Q: What does r²SCAN shifted to the HSE06 gap give for Cs2SnF4 in Cmcm?
A: The static refractive index n(0) is 1.66, the high-frequency dielectric constant ε∞ is 2.74, the refractive index at 589 nm is 1.78, the birefringence in the long-wavelength limit is 0.255, the double refraction for 589 nm light is 0.527 and the E_onset (direct absorption, α = 1/μm) is 2.74 eV.

Task: estimate the r²SCAN+rVV10 shifted to the HSE06 gap result for C18H13N5 in P-1.
Answer: static refractive index n(0) 1.93, high-frequency dielectric constant ε∞ 3.74, refractive index at 589 nm 1.91, birefringence in the long-wavelength limit 0.465, double refraction for 589 nm light 0.862 and E_onset (direct absorption, α = 1/μm) 1.48 eV

Task: estimate the r²SCAN+rVV10 shifted to the HSE06 gap result for C10H15Cl2N3Zn in P-1.
Answer: static refractive index n(0) 1.72, high-frequency dielectric constant ε∞ 2.96, refractive index at 589 nm 1.76, birefringence in the long-wavelength limit 0.234, double refraction for 589 nm light 0.270 and Abbe coefficient 26

Q: What does r²SCAN+rVV10 shifted to the HSE06 gap give for C4H8F4MoN2O4Zn in P3121?
A: The static refractive index n(0) is 1.71, the high-frequency dielectric constant ε∞ is 2.91, the refractive index at 589 nm is 1.73, the birefringence in the long-wavelength limit is 0.048, the double refraction for 589 nm light is 0.057 and the Abbe coefficient is 33.

Q: What does r²SCAN shifted to the HSE06 gap give for H8 K2 Mg1 N4 in P21/c?
A: The static refractive index n(0) is 1.59, the high-frequency dielectric constant ε∞ is 2.52, the refractive index at 589 nm is 1.61, the birefringence in the long-wavelength limit is 0.040, the double refraction for 589 nm light is 0.051 and the Abbe coefficient is 35.

Task: estimate the r²SCAN shifted to the HSE06 gap result for Nb1 O6 Sb1 Sr1 in P-31c.
Answer: static refractive index n(0) 1.92, high-frequency dielectric constant ε∞ 3.70, refractive index at 589 nm 1.96, birefringence in the long-wavelength limit 0.115, double refraction for 589 nm light 0.127 and Abbe coefficient 31

Q: What does r²SCAN shifted to the HSE06 gap give for SrGa2GeO6 in C2/c?
A: The static refractive index n(0) is 1.73, the high-frequency dielectric constant ε∞ is 2.98, the refractive index at 589 nm is 1.75, the birefringence in the long-wavelength limit is 0.078, the double refraction for 589 nm light is 0.081 and the Abbe coefficient is 42.

Q: What does r²SCAN+rVV10 shifted to the HSE06 gap give for cesium lanthanum bismuth sulfide (Cs4La3BiS8) in R-3m?
A: The static refractive index n(0) is 2.26, the high-frequency dielectric constant ε∞ is 5.10, the refractive index at 589 nm is 2.39, the birefringence in the long-wavelength limit is 0.109, the double refraction for 589 nm light is 0.141 and the Abbe coefficient is 13.